(111) cleavage through a layer of substitutional Bi on Cu sites in Cu (Fm3̄m) (9.04 Bi atoms/nm² (1 per 2 primitive surface cells), charge-neutral supercell, cleaved between atomic layers 2.06 Å apart) was studied in r²SCAN (remark: the guests by themselves already part the crystal), where its traction (at a rigid opening of 2.2 Å) equals 1.38 GPa.
Within r²SCAN, (100) cleavage through a layer of substitutional Al on Ti sites in TiN (Fm3̄m) (Al at 2.79 atoms per nm² = 1 per 4 primitive cells of the plane, no net charge, fracture between atomic planes spaced 2.12 Å, Ti+N-terminated on both sides) is found to have a traction (at a rigid opening of 0.25 Å) of 29.7 GPa, a traction (at a rigid opening of 0.38 Å) of 32.0 GPa, a traction (at a rigid opening of 0.45 Å) of 31.6 GPa, a traction (at a rigid opening of 0.65 Å) of 27.2 GPa, a traction (at a rigid opening of 0.9 Å) of 19.5 GPa and a traction (at a rigid opening of 1.4 Å) of 8.28 GPa.
Within r²SCAN, (0001) cleavage through a layer of substitutional Al on Ru sites in Ru (P6₃/mmc) (1 Al per primitive in-plane unit cell (planar density 15.79 × 10¹⁴ cm⁻²), electrically neutral cell, fracture plane between layers originally 2.13 Å apart) is found to have a traction (at a rigid opening of 0.25 Å) of 29.4 GPa, a traction (at a rigid opening of 0.45 Å) of 37.6 GPa, a traction (at a rigid opening of 0.56 Å) of 38.5 GPa, a traction (at a rigid opening of 0.65 Å) of 37.9 GPa, a traction (at a rigid opening of 0.9 Å) of 32.7 GPa and a traction (at a rigid opening of 1.4 Å) of 18.1 GPa.
Within r²SCAN, mode I cleavage on (101̄0) in IrAl₃ (P6₃/mmc) (Na₃As-type lattice, cleavage through an atomic plane with its atoms partitioned between the two sides, both faces ending in Al) (remark: this cut was chosen for its relaxed work, and a flat one may break fewer bonds) is found to have a traction (at a rigid opening of 1.4 Å) of 6.56 GPa, a traction (at a rigid opening of 1.9 Å) of 3.20 GPa, a traction (at a rigid opening of 2.6 Å) of 1.73 GPa and a traction (at a rigid opening of 3.6 Å) of 0.78 GPa.
Within r²SCAN, cleavage on the (211) plane of CaO (Fm-3m) (cut between atomic planes 0.98 Å apart, with Ca and O outermost on both sides) is found to have a traction (at a rigid opening of 1.4 Å) of 25.0 GPa, a traction (at a rigid opening of 1.9 Å) of 17.9 GPa, a traction (at a rigid opening of 2.6 Å) of 10.0 GPa and a traction (at a rigid opening of 3.6 Å) of 2.86 GPa.
Within r²SCAN, mode I cleavage on (111) in Pt₃Ti (Pm3̄m) (L1₂, split between two mixed Pt+Ti planes spaced 2.26 Å apart) is found to have a traction (at a rigid opening of 0.15 Å) of 18.2 GPa, a traction (at a rigid opening of 0.3 Å) of 27.2 GPa, a traction (at a rigid opening of 0.45 Å) of 30.4 GPa, a traction (at a rigid opening of 0.5 Å) of 30.6 GPa, a traction (at a rigid opening of 0.6 Å) of 30.1 GPa and a traction (at a rigid opening of 0.8 Å) of 27.0 GPa.